| Crystal | System | Functional | Remark | Vacuum level at the polarization's positive face minus that at its negative face [eV] |
|---|---|---|---|---|
| a free-standing (011) film of 8 cation layers cut from polar orthorhombic (Pca21) ZrO2 | polar axis c, at +1.5% biaxial strain, with 1 × (OH⁻ added on the positive face and H⁺ added on the negative face) per 39 Å² cell | HSE06 on r2SCAN+rVV10 geometries | not checked against measurements; sensitive to the arrangement of H | 1.58 |
| polar o-phase (Pca21) Hf0.5Zr0.5O2 (101) film with 8 layers of metal ions and vacuum on both sides | polar axis c, Hf and Zr in alternate planes, at -1.5% biaxial strain, with 1 × (OH⁻ added on the positive face and H⁺ added on the negative face) per 36 Å² cell | r2SCAN on r2SCAN+rVV10 geometries | not checked against measurements; sensitive to the arrangement of H | 0.04 |
| freestanding polar orthorhombic (Pmn2_1) HfO2 (101) slab with 6 cation layers | per 26 Å² surface cell, 1 O replaced with F on the negative polar face and as many F⁻ added to the positive one, axes of the 3.4 × 5.1 × 3.8 Å cell | r2SCAN on r2SCAN+rVV10 geometries | not checked against measurements; it may have no barrier to the lower form; only metastable | 0.00 |